Computed values

r2SCAN+rVV10 gives the reaction HCl(g) → Cl(surface) + 1/2 H2(g) on Si(111), with one Cl on each top Si atom, after adsorbing 3.5 Cl per nm² (1.15 nm² cell) (remark: this method missed its lab check on metals; a rebuilt layer, which a real surface needn't reach) a cumulative average reaction energy up to this coverage, starting from zero of 0.14 eV.

RPBE//r2SCAN+rVV10 gives the reaction O(surface) + 2 HF(g) → 2 F(surface) + H2O(g) on low-quartz SiO2(0001), initially bare with surface Si-O-Si linkages, after 2.8 O per square nanometer are each substituted with 2 F (in-plane supercell area: 1.44 nm2) (remark: not checked against measurements; a rebuilt layer, which a real surface needn't reach) a cumulative average reaction energy up to this coverage, starting from zero of -1.28 eV and an avg. reaction energy, initial coverage 1.4 nm⁻², final coverage as stated of -0.86 eV.

r2SCAN+rVV10 predicts that the reaction O(surface) + Br2(g) → 2 Br(surface) + 1/2 O2(g) on initially bare rutile TiO2(110), after replacing 1.7 O per nm² by 2 Br each (1.15 nm² cell) (remark: not checked against measurements; a rebuilt layer, which a real surface needn't reach; sensitive to the slab's thickness) has a cumulative average reaction energy up to this coverage, starting from zero of 0.17 eV.

rev-vdW-DF2//r2SCAN+rVV10 predicts that the reaction O(surface) + 1/2 S2(g) → S(surface) + 1/2 O2(g) on rearranged form of bare β-Ga2O3(010), after replacing 2.9 O per nm² by S (in-plane supercell area: 1.37 nm2) (remark: not checked against measurements) has a cumulative average reaction energy up to this coverage, starting from zero of 0.46 eV.

RPBE//r2SCAN+rVV10 predicts that the reaction H(surface) + 1/2 I2(g) → I(surface) + 1/2 H2(g) on Si0.5Ge0.5(100)-2×1 with one H per dimer atom, post-replacement of 1.6 H/nm² with I (in-plane supercell area: 1.23 nm2) (remark: r2SCAN+rVV10 missed its lab check on metals; one random arrangement of the alloy) has a cumulative average reaction energy up to this coverage, starting from zero of -0.80 eV.

r2SCAN+rVV10 gives the reaction 1/2 Cl2(g) → Cl(surface) on TiN(111), with a full layer of O in the places of the next N, after adsorbing 19.4 Cl per nm² (in-plane supercell area: 0.93 nm2) (remark: not checked against measurements; a rebuilt layer, which a real surface needn't reach) a cumulative average reaction energy up to this coverage, starting from zero of -1.30 eV and an avg. reaction energy, initial coverage 12.9 nm⁻², final coverage as stated of -1.13 eV.

rev-vdW-DF2//r2SCAN+rVV10 predicts that the reaction HCl(g) → HCl(surface, split or whole) on aminated (001) surface of monoclinic HfO2, bearing bridging NH2 and OH at 3.8 and 3.8 nm⁻², respectively, after adsorbing 1.9 HCl per nm² (in-plane supercell area: 1.05 nm2) (remark: not checked against measurements; a rebuilt layer, which a real surface needn't reach; the starting surface has a lower form) has a cumulative average reaction energy up to this coverage, starting from zero of -1.89 eV and an avg. reaction energy, initial coverage 0.9 nm⁻², final coverage as stated of -1.91 eV.

rev-vdW-DF2//r2SCAN+rVV10 predicts that the reaction HBr(g) → Br(surface) + 1/2 H2(g) on initially bare Cu(110), after adsorbing 11.2 Br per nm² (0.72 nm² cell) (remark: r2SCAN+rVV10 missed its lab check; a rebuilt layer, which a real surface needn't reach) has a cumulative average reaction energy up to this coverage, starting from zero of -1.04 eV.

HSE06//r2SCAN+rVV10 predicts that the reaction N(surface) + 3/2 Cl2(g) → 3 Cl(surface) + 1/2 N2(g) on originally bare GaN(10-10) in which 3.0 N per nm² were replaced by 3 Cl apiece (in-plane supercell area: 0.99 nm2) (remark: not checked against measurements; a rebuilt layer, which a real surface needn't reach) has a cumulative average reaction energy up to this coverage, starting from zero of -5.21 eV.

r2SCAN+rVV10 gives the reaction O(surface) + Br2(g) → 2 Br(surface) + 1/2 O2(g) on (0001)-oriented α-phase Al2O3 (initially adsorbate-free) with 2 Br substituted per O removed, at 0.7 O removed per nm² (in-plane supercell area: 1.37 nm2) (remark: not checked against measurements) a cumulative average reaction energy up to this coverage, starting from zero of -0.23 eV.

RPBE//r2SCAN+rVV10 predicts that the reaction 1/2 F2(g) → F(surface) on clean Ru(0001) surface after uptake of 5.3 F atoms/nm² (in-plane supercell area: 0.76 nm2) (remark: r2SCAN+rVV10 missed its lab check) has a cumulative average reaction energy up to this coverage, starting from zero of -2.71 eV and an avg. reaction energy, initial coverage 4.0 nm⁻², final coverage as stated of -2.62 eV.

rev-vdW-DF2//r2SCAN+rVV10 predicts that the reaction S(g) → S(surface) on clean Mo(100) surface after uptake of 1.3 S atoms/nm² (in-plane supercell area: 0.79 nm2) (remark: r2SCAN+rVV10 missed its lab check; a rebuilt layer, which a real surface needn't reach; r2SCAN+rVV10's magnetism here may be an artefact) has a cumulative average reaction energy up to this coverage, starting from zero of -6.66 eV.